Q: What does r2SCAN+rVV10 with dielectric-dependent hybrid r2SCAN band edges give for P-4m2 HgCdTe2(001) [zincblende (100)] on P-4m2 InGaSb2(001) [zincblende (100)], fit 2 (remark: not checked against measurements)?
A: The valence band offset of HgCdTe₂ with respect to InGaSb₂ is -0.44 eV and the conduction band offset of HgCdTe₂ with respect to InGaSb₂ is 0.01 eV.

Q: What does r2SCAN+rVV10 with HSE06 band edges give for Fd-3m Si(110) on P-4m2 CdZnTe2(100) [zincblende (110)]?
A: The valence band offset of Si with respect to CdZnTe₂ is 0.46 eV and the conduction band offset of Si with respect to CdZnTe₂ is 0.05 eV.

Q: What does r2SCAN+rVV10 with HSE06 band edges give for Fm-3m PbSe(111) on Pbca ZnSb(001)?
A: The valence band offset of PbSe with respect to ZnSb is 0.38 eV.

Task: estimate the r2SCAN+rVV10 with HSE06 band edges result for I-42m Zr3GeO8(001) on I4/m XeIF7(001).
Answer: valence band offset of Zr₃GeO₈ with respect to XeIF₇ 2.24 eV and conduction band offset of Zr₃GeO₈ with respect to XeIF₇ 3.26 eV

Task: estimate the r2SCAN+rVV10 with HSE06 band edges result for P63/mmc GaSe(0001) on R-3c Al2O3(0001).
Answer: valence band offset of GaSe with respect to Al₂O₃ 1.81 eV and conduction band offset of GaSe with respect to Al₂O₃ -4.60 eV

Task: estimate the r2SCAN+rVV10 with HSE06 band edges result for hexagonal CuAlO₂(10-10) on rhombohedral RbLaS₂(0001).
Answer: valence band offset of CuAlO₂ with respect to RbLaS₂ -2.78 eV and conduction band offset of CuAlO₂ with respect to RbLaS₂ -2.71 eV

Q: What does r2SCAN+rVV10 with HSE06 band edges give for α-BaCu₂S₂(001) on trigonal CaMg₂Sb₂(0001)?
A: The valence band offset of BaCu₂S₂ with respect to CaMg₂Sb₂ is -0.42 eV and the conduction band offset of BaCu₂S₂ with respect to CaMg₂Sb₂ is 0.43 eV.

Task: estimate the r2SCAN+rVV10 with HSE06 band edges result for orthorhombic GdAlO₃(001) on orthorhombic Rb₂PtS₂(001) (remark: 4f levels left out).
Answer: valence band offset of GdAlO₃ with respect to Rb₂PtS₂ -4.41 eV and conduction band offset of GdAlO₃ with respect to Rb₂PtS₂ 0.02 eV